{"compound": "Ru(0001) (clean surface)", "system": "full inhibitor layer of 1,3-diisopropylimidazol-2-ylidene (bound by IiPr → C9H15N2* + ½ H2), 1.57 nm² periodic slab, molecular surface concentration 1.9 nm⁻²", "method": "r2SCAN+rVV10", "average nitrogen–ruthenium distance for the bonds that attach the adsorbate to the surface [Å]": 2.21, "average carbon–ruthenium distance for the bonds that attach the adsorbate to the surface [Å]": 2.23, "Bader charge of the largest adsorbed moiety of a molecule, averaged over the molecules [e]": -0.70, "μ_cell(inhibited) − μ_cell(uninhibited), positive for the positive end outward [e Å]": 2.19}